{"compound": "ordered Hf0.5Ti0.5N", "space_group": "I4_1/amd, tetragonal", "system": "fixed HfZrN2 cell", "method": "r2SCAN+rVV10", "DOS near EF (about ±0.2 eV) [states/eV per atom]": 0.426}
{"compound": "TiRh2Al3", "space_group": "P4/mmm, tetragonal", "system": "under biaxial strain of +1.5% in the (001) plane", "method": "PBEsol", "DOS near EF (about ±0.2 eV) [states/eV per atom]": 0.402, "energy difference ΔE with respect to the unstrained lattice [meV/atom]": 4.441, "half-trace of the in-plane stress tensor (compression negative) [GPa]": 3.428}
{"compound": "V2MoPd", "space_group": "P4/nmm, tetragonal", "method": "HSE12", "DOS near EF (about ±0.2 eV) [states/eV per atom]": 0.402}
{"compound": "LaPd2Sn2", "space_group": "C2/m, monoclinic", "method": "r2SCAN+SOC", "DOS near EF (about ±0.2 eV) [states/eV per atom]": 0.512}
{"compound": "Hf2TaW2N5", "space_group": "P3m1, trigonal", "method": "r2SCAN+SOC", "DOS near EF (about ±0.2 eV) [states/eV per atom]": 0.310}
{"compound": "ZnAu2Al", "space_group": "P63/mmc", "method": "r2SCAN+SOC", "DOS near EF (about ±0.2 eV) [states/eV per atom]": 0.192}
{"compound": "Mn2B2Si", "space_group": "Cmmm, orthorhombic", "system": "under biaxial strain of -1.6% in the (001) plane", "method": "HSE06", "DOS near EF (about ±0.2 eV) [states/eV per atom]": 0.187, "energy difference ΔE with respect to the unstrained lattice [meV/atom]": 10.20, "half-trace of the in-plane stress tensor (compression negative) [GPa]": -12.72}
{"compound": "TiAg", "space_group": "Pmma", "method": "HSE06", "DOS near EF (about ±0.2 eV) [states/eV per atom]": 0.583, "spin polarisation in the vicinity of the Fermi level [%]": -8.91, "maximum spin magnetic moment on a single atom [μ_B]": 1.277}